a freestanding (0001)-oriented α-Al2O3 (corundum structure, R-3c) film 7 cation layers thick (2×2 periodicity, unpassivated, In substituted for Al at 1 per 78 Å² cell in cation layer 2 from the surface, orientation indexed to a = 4.8 Å, b = 4.8 Å, c = 13.0 Å) was studied in one-shot HSE06 on r2SCAN+rVV10 orbitals and geometries (remark: not checked against measurements), where its solution energy (taking up bixbyite In2O3 and giving off corundum) equals 1.278 eV per In.